DFT results

| Compound | Symmetry | System | Method | Result |
|---|---|---|---|---|
| dhcp aluminum | - | +3% biaxial strain in the (0001) plane, other dimensions held | DFT (PBEsol) | lowest q = 0 optical phonon frequency ν<sub>opt</sub> (minus sign if imaginary) 77.20 cm⁻¹ |
| orthorhombic TiHfN<sub>2</sub> | Pmmn | +0.75% biaxial strain in the (001) plane | PET-OMAD-S (machine-learned potential) | energy relative to the unstrained structure 1.966 meV per atom; average in-plane stress (σ<sub>xx</sub> + σ<sub>yy</sub>)/2 (tensile > 0) 3.986 GPa |
| rhombohedral TiBi<sub>2</sub>SrO<sub>6</sub> | R32 | - | BLYP | m<sub>e</sub>* 1.02 m_e |
| FeB-type NiY | Pnma | - | WC | DOS near E<sub>F</sub> (about ±0.2 eV) 0.754 states/eV per atom |
| Cs2YAgCl6 | Fm-3m | -2% biaxial strain in the (001) plane | DFT (PBEsol) | calculated minimum direct energy gap 3.820 eV |
| Sc2GaAlO6 | R3 | - | DFT (PBE) | V/N 10.7 A^3/atom |
| hexagonal MgFBr | P6<sub>3</sub>/mmc | +1.2% uniaxial strain along [1-100] | LAK | V/N 22.9 A^3/atom |
| trigonal Hg<sub>4</sub>Mg<sub>2</sub>S<sub>3</sub>Se<sub>3</sub> | P3m1 | - | DFT (PBEsol) | V/N 26.3 A^3/atom |
| trigonal Mo<sub>4</sub>Ta<sub>2</sub>CN<sub>5</sub> | P3m1 | +2% biaxial strain in the (0001) plane | DFT (PBE) | strain along the (0001) plane normal -0.977 % |
| cubic TiRh<sub>2</sub>Mn | Fm-3m | - | DFT (PBE) | DOS near E<sub>F</sub> (about ±0.2 eV) 0.328 states/eV per atom; spin polarization near E<sub>F</sub> -16.02 %; maximum local spin moment 3.774 μB |
| antimony selenide | - | 2D slab, +1% uniaxial strain along a shortest lattice vector | DFT (PBEsol) | m<sub>e</sub>* 0.12 m_e |
| germanium selenide | - | 2D slab | r2SCAN+rVV10 | EA 3.29 eV |